Q: What does r2SCAN molecular dynamics give for the recoil ejection of Ti(OH) from the surface of hydroxylated anatase TiO2(001), with 4.7 terminal OH per nm² (Ti(OH) launched outward along the surface normal with 16.73 eV, all its atoms at one velocity, 4 Ti-O surface bonds, Ti 2.25 Å below the highest atom, 1.28 nm² cell at 0 K, single run, the outgoing fragment being the kicked atoms with any ligands still hanging on, minus any that broke away)?
A: The kinetic energy associated with the fragment's normal velocity at 89.22 fs is 2.22 eV, the kinetic energy associated with the fragment's normal velocity at 107.56 fs is 2.75 eV and the kinetic energy associated with the fragment's normal velocity at 124.94 fs is 2.11 eV.

Q: What does r2SCAN molecular dynamics give for the recoil ejection of Br from the surface of initially bare Al(110), then modified (added Br: 1.1 per nm²) (kick along the outward normal to the Br atom, which has 1 Br-Al bond to the surface and is outermost, 0.90 nm² cell at 0 K, one trajectory after a recoil of 3.392 eV, the departing fragment being the kicked atoms with any ligands that hung on them, less any that have broken away)?
A: The kinetic energy associated with the fragment's normal velocity at 21.43 fs is 2.62 eV, the kinetic energy associated with the fragment's normal velocity at 40.32 fs is 1.83 eV, the kinetic energy associated with the fragment's normal velocity at 67.59 fs is 0.93 eV, the kinetic energy associated with the fragment's normal velocity at 121.31 fs is 0.24 eV, the kinetic energy associated with the fragment's normal velocity at 156.3 fs is 0.97 eV and the kinetic energy associated with the fragment's normal velocity at 210.84 fs is 0.04 eV.

Q: What does r2SCAN molecular dynamics give for the recoil ejection of HfS from the surface of initially bare m-HfO$_{2}$(-111) in which O has been exchanged for S, 6.9 per nm² (kick along the outward normal to the group HfS as a whole with ligands that it shared with its neighbours, which has 4 Hf-S and 1 S-Hf bonds to the surface and whose Hf lies 1.21 Å below the highest atom, 1.31 nm² cell at 0 K, one trajectory after a recoil of 16.34 eV, the departing fragment being the kicked atoms with any ligands that hung on them, less any that have broken away)?
A: The kinetic energy associated with the fragment's normal velocity at 14.63 fs is 14.74 eV, the kinetic energy associated with the fragment's normal velocity at 29.33 fs is 12.76 eV, the kinetic energy associated with the fragment's normal velocity at 44.66 fs is 11.21 eV, the kinetic energy associated with the fragment's normal velocity at 58.15 fs is 9.99 eV, the kinetic energy associated with the fragment's normal velocity at 75.43 fs is 8.38 eV and the kinetic energy associated with the fragment's normal velocity at 96.43 fs is 6.10 eV.